1. MgNi3 (space group P63/mmc): r²SCAN calculated energy band gap 0.00 eV
2. Ca1 Cu1 La1 S1 Se2 (space group Cmcm, no. 63), Sc atom occupying a Ca lattice site ($\mathrm{Sc_{Ca}}$), 1 out of 6: r2SCAN+D3(BJ) calculated largest E$_{g}$ near the Fermi energy 1.154 eV, calculated electronic gap between occupied and empty levels 0.000 eV
3. scheelite SrWO4 (space group I41/a), Sc substituting for W, 1 in 10: HSE06 substitution energy 5.13 eV
4. Pd2 Si2 Y1, film, in (100) orientation,, thickness ≈ 8 Å, Ni substituted for the outermost Pd: v2-sregTM workfunction 4.20 eV
5. YGaI4 (space group C2/m): rVV10 bulk elastic modulus 15 GPa
6. Ag2 Li2 P2 Sr1 (space group R$\bar{3}$m, no. 166), Sn atom occupying a P lattice site ($\mathrm{Sn_{P}}$), 1 out of 8: MS-B86bl (remark: doubtful: it includes the strain energy of another functional's geometry) substitution energy 1.13 eV
7. In1 N1 Sc2 (space group R$\bar{3}$m, no. 166): r²SCAN cell parameter a 3.275 angstrom, lattice constant c 22.22 angstrom
8. WC-type niobium nitride, Ru atom occupying a Nb lattice site ($\mathrm{Ru_{Nb}}$), 1 out of 18: r2SCAN+SOC substitution energy 3.85 eV
9. RbScS2 (space group R-3m), (11-20) surface, 5.7 Å film: WC ionization potential 3.76 eV
10. Mo1 S3 Se1 Ta1 (space group Cm, no. 8), two-dimensional crystal, 1 ML: LDA (remark: doubtful) workfunction 5.88 eV
11. Al2 Fe1 Ru1 (space group Fm$\bar{3}$m, no. 225), Ge atom occupying an Al lattice site ($\mathrm{Ge_{Al}}$), 1 out of 16: r²SCAN (remark: doubtful: the cells may differ in a second way, such as a distortion that only some of them made, so their differences needn't come from the stated change) substitution energy -0.82 eV
12. ordered Hf$_{0.75}$Ti$_{0.25}$Te$_{2}$ (space group R$\bar{3}$m, no. 166), two-dimensional crystal, 2 ML: rVV10 energy of cleavage 0.39 J m-2
13. HfZrTi2Pd2 (space group I4/mmm): MS-B86bl D(E) averaged from about 0.4 eV below to about 0.4 eV above E$_{F}$ 0.730 states/eV per atom
14. Ge9 Sn5 (space group Cm, no. 8), neutral Sn-site vacancy ($\mathrm{V_{Sn}}$) (site 2 of 5), Ge-rich case, periodic cell with 42 atoms: SevenNet-0 (machine-learned potential) formation enthalpy 1.12 eV
15. MgNi2Cu3 (space group R-3m), (0001) surface, 18.8 Å film: r²SCAN workfunction 4.22 eV
16. Co3 Fe1 Ir4 (space group I4/mmm, no. 139), neutral Fe-on-Ir antisite ($\mathrm{Fe_{Ir}}$), 32-atom cell, μ$_{i}$ = μ$_{i}$(pure element): SevenNet-0 (machine-learned potential) formation enthalpy -0.04 eV
17. Nb1 Ni1 P1 Zr1(010) (space group P2$_{1}$/m, no. 11), 7.1 Å thick film: HSE06 workfunction 3.69 eV
18. Al2 In1 N1 P2 (space group Imm2, no. 44), neutral P-site vacancy ($\mathrm{V_{P}}$), 30-atom supercell: HISS calculated largest E$_{g}$ near the Fermi energy 0.802 eV, calculated electronic gap between occupied and empty levels 0.711 eV, net magnetic moment of the simulation cell (spin only) 1 Bohr magnetons, largest on-site spin moment 0.120 Bohr magnetons
19. zinc tin antimonide (space group I$\bar{4}$2d, no. 122), P atom occupying a Sn lattice site ($\mathrm{P_{Sn}}$), 1 out of 8: LDA calculated electronic gap between occupied and empty levels 0.000 eV
20. Cd1 O6 Te1 Ti1(11$\bar{2}$0) (space group P312, no. 149), 7.7 Å thick film: HSEsol ionization potential 8.48 eV
21. vanadium diselenide (space group P$\bar{6}$m2, no. 187), two-dimensional crystal, 1 ML: SCAN+rVV10 calculated energy band gap 0.69 eV
22. Au1 Ti1 Zr2(110) (space group P4/mmm, no. 123), 4.4 Å thick film: PET-OMAD-S (machine-learned potential) specific surface energy 1.41 J m-2
23. orthorhombic SiS2 (space group Ibam), V substituting for Si, 1 in 12: r2SCAN+D3(BJ) net magnetic moment of the simulation cell (spin only) 1 Bohr magnetons, largest on-site spin moment 0.983 Bohr magnetons
24. Co3 Ni1 (space group Pm$\bar{3}$m, no. 221): r²SCAN magnetic moment per atom 1.57 μB/atom
25. chalcopyrite zinc tin arsenide, Hf atom occupying a Sn lattice site ($\mathrm{Hf_{Sn}}$), 1 out of 8: r²SCAN substitution energy -0.61 eV
26. Rh4Ni (space group I4/m): r2SCAN-L D(E) averaged from about 0.2 eV below to about 0.2 eV above E$_{F}$ 1.536 states/eV per atom
27. chalcopyrite CdSiSb$_{2}$(110), 6.7 Å thick film: r²SCAN calculated minimum direct energy gap 0.272 eV
28. As1 Ir1 Te1(001) (space group P2$_{1}$/c, no. 14), 12.4 Å thick film: TM ionization potential 4.78 eV
29. Ca1 Ge1 Pt1(10$\bar{1}$0) (space group P$\bar{6}$2m, no. 189), 12.1 Å thick film: PBEsol workfunction 2.85 eV
30. ordered Hf$_{0.5}$Zr$_{0.5}$S$_{1.25}$Te$_{0.75}$ (space group Pm, no. 6), two-dimensional crystal, 2 ML: r2SCAN+D3(BJ) energy of cleavage 0.33 J m-2
31. Sr3Sc4O9 (space group R3), Hg substituting for Sc (site 2 of 4), 1 in 8: PBEsol net magnetic moment of the simulation cell (spin only) 1 Bohr magnetons, largest on-site spin moment 0.152 Bohr magnetons
32. Au1 Pd2 Si4 (space group R$\bar{3}$m, no. 166): r²SCAN D(E) averaged from about 0.2 eV below to about 0.2 eV above E$_{F}$ 0.278 states/eV per atom